DFT results

r2SCAN run on SmCuP2 (space group #139) finished: mean Bader basin volume (Sm) = 17.2 Å³, mean Bader basin volume (Cu) = 11.7 Å³, mean Bader basin volume (P) = 20.7 Å³
r2SCAN run on Pd14AgSe (space group #38) finished: mean Bader basin volume (Pd) = 15.3 Å³, mean Bader basin volume (Ag) = 14.7 Å³, mean Bader basin volume (Se) = 16.2 Å³